{"formula": "15R-SiC", "sg": "R3m", "case": "O substituting for C (site 2 of 5), 1 in 35", "xc": "r²SCAN+D4", "substitution energy [eV]": 0.6}
{"formula": "TiV3O8", "sg": "P1", "case": "Ta substituting for V (site 1 of 3), 1 in 9", "xc": "r²SCAN", "substitution energy [eV]": -2.0}
{"formula": "GaAl2AsSb2", "sg": "No. 119", "case": "silicon on the gallium site (Si_{Ga}), substitution level 1/5", "xc": "r²SCAN+SOC", "substitution energy [eV]": 1.7}
{"formula": "PtPd3Ga4", "sg": "No. 146", "case": "zinc on the gallium site (Zn_{Ga}) (next to 6 Ga, 6 Pd and 1 Pt), substitution level 1/16", "xc": "GGA-PBEsol", "substitution energy [eV]": 0.5}
{"formula": "Ca3Ag2Zn", "sg": "No. 12", "case": "cadmium on the silver site (Cd_{Ag}), substitution level 1/8", "xc": "PET-MAD-S 1.6 (machine-learned potential)", "substitution energy [eV]": -0.1}
{"formula": "SrAuP", "sg": "No. 187", "case": "silver on the strontium site (Ag_{Sr}) (site 1 of 2), substitution level 1/12", "xc": "HSE", "remark": "doubtful: it includes the strain energy of another functional's geometry", "substitution energy [eV]": 3.2}
{"formula": "Ta2PdSe6", "sg": "No. 12", "case": "bismuth on the selenium site (Bi_{Se}) (site 2 of 3), substitution level 1/18", "xc": "rVV10", "substitution energy [eV]": 1.8}
{"formula": "Hf2TiC3", "sg": "No. 164", "case": "boron on the carbon site (B_{C}) (site 3 of 4), substitution level 1/24", "xc": "HSE", "substitution energy [eV]": 1.6}
{"formula": "Rh4SiP", "sg": "No. 166", "case": "carbon on the phosphorus site (C_{P}), substitution level 1/4", "xc": "r²SCAN+D3(BJ)-ATM", "substitution energy [eV]": 4.4}
{"formula": "SrPt2CuSi2", "sg": "No. 164", "case": "lead on the silicon site (Pb_{Si}), substitution level 1/8", "xc": "SOGGA", "remark": "doubtful: it includes the strain energy of another functional's geometry", "substitution energy [eV]": 1.6}
{"formula": "CaMgAsO4F", "sg": "C2/c", "case": "Bi substituting for Ca, 1 in 4", "xc": "MACE-MPA-0+D3(BJ) (machine-learned potential)", "substitution energy [eV]": 4.5}
{"formula": "HfSnPtS6", "sg": "No. 156", "case": "germanium on the tin site (Ge_{Sn}), substitution level 1/4", "xc": "LDA", "remark": "doubtful: it includes the strain energy of another functional's geometry", "substitution energy [eV]": 0.5}
{"formula": "Mg2SiTe4", "sg": "I-42m", "case": "Bi substituting for Si, 1 in 8", "xc": "HSE", "remark": "doubtful: it includes the strain energy of another functional's geometry", "substitution energy [eV]": 1.0}
{"formula": "Pt5NiAs", "sg": "Pmmm", "case": "P substituting for As, 1 in 4", "xc": "optPBE-vdW", "remark": "doubtful: it includes the strain energy of another functional's geometry", "substitution energy [eV]": -0.5}
{"formula": "Mn2CoGe", "sg": "F-43m", "case": "Rh substituting for Ge, 1 in 8", "xc": "r²SCAN", "substitution energy [eV]": -0.2}
{"formula": "Ag3PS4", "sg": "No. 31", "case": "cobalt on the silver site (Co_{Ag}) (site 2 of 2), substitution level 1/12", "xc": "r²SCAN", "substitution energy [eV]": 0.2}
{"formula": "ordered Hf0.5Zr1.5C", "sg": "No. 164", "case": "silicon on the carbon site (Si_{C}) (next to 6 Zr), substitution level 1/12", "xc": "SG4", "remark": "doubtful: it includes the strain energy of another functional's geometry", "substitution energy [eV]": 1.8}
{"formula": "cinnabar-type CdTe", "sg": "No. 152", "case": "mercury on the cadmium site (Hg_{Cd}), substitution level 1/12", "xc": "GGA-PBEsol", "substitution energy [eV]": 0.5}
{"formula": "Au5Ag", "sg": "No. 187", "case": "zinc on the silver site (Zn_{Ag}), substitution level 1/4", "xc": "MACE-MPA-0 (machine-learned potential)", "substitution energy [eV]": -0.2}
{"formula": "Y4RuCu2Zn", "sg": "R-3m", "case": "Cd substituting for Cu, 1 in 8", "xc": "HSE", "substitution energy [eV]": -0.2}
{"formula": "L12 CoPt3", "case": "copper on the cobalt site (Cu_{Co}), substitution level 1/8", "xc": "r²SCAN", "substitution energy [eV]": 0.2}
{"formula": "Fr2AgBiI6", "sg": "No. 225", "case": "tin on the bismuth site (Sn_{Bi}), substitution level 1/4", "xc": "PET-MAD-S 1.6 (machine-learned potential)", "substitution energy [eV]": -0.3}
{"formula": "ScInGe2O7", "sg": "No. 5", "case": "yttrium on the scandium site (Y_{Sc}), substitution level 1/4", "xc": "r²SCAN", "substitution energy [eV]": -0.4}
{"formula": "pyrite-type PbO2", "case": "carbon on the oxygen site (C_{O}), substitution level 1/16", "xc": "LDA", "remark": "doubtful: it includes the strain energy of another functional's geometry", "substitution energy [eV]": 4.2}
{"formula": "B5N2P2As", "sg": "No. 119", "case": "aluminum on the boron site (Al_{B}) (next to 2 N), substitution level 1/25", "xc": "PET-OMat-S (machine-learned potential)", "substitution energy [eV]": -0.5}
{"formula": "MgAl2Se4", "sg": "No. 111", "case": "phosphorus on the selenium site (P_{Se}), substitution level 1/16", "xc": "MACE-MPA-0 (machine-learned potential)", "substitution energy [eV]": 1.7}
{"formula": "HfWSi", "sg": "No. 62", "case": "gold on the hafnium site (Au_{Hf}), substitution level 1/8", "xc": "r²SCAN+SOC", "remark": "doubtful: it includes the strain energy of another functional's geometry", "substitution energy [eV]": 3.2}
{"formula": "La5CuBi3", "sg": "No. 193", "case": "silver on the copper site (Ag_{Cu}), substitution level 1/4", "xc": "HSE", "substitution energy [eV]": -0.2}
{"formula": "AgBiF5", "sg": "No. 15", "case": "mercury on the silver site (Hg_{Ag}), substitution level 1/4", "xc": "PET-OMat-S (machine-learned potential)", "substitution energy [eV]": -0.6}
{"formula": "RbK2Bi", "sg": "P-6m2", "case": "Sr substituting for K (next to 3 Bi and 6 K), 1 in 12", "xc": "BLYP", "remark": "doubtful: it includes the strain energy of another functional's geometry", "substitution energy [eV]": -0.2}
{"formula": "In4Ga4P3As5", "sg": "P3m1", "case": "Be substituting for Ga (site 3 of 4), 1 in 12", "xc": "r²SCAN", "substitution energy [eV]": 0.8}
{"formula": "BeHg3S4", "sg": "No. 1", "case": "aluminum on the mercury site (Al_{Hg}) (site 3 of 3), substitution level 1/12", "xc": "HSE", "remark": "doubtful: it includes the strain energy of another functional's geometry", "substitution energy [eV]": -1.8}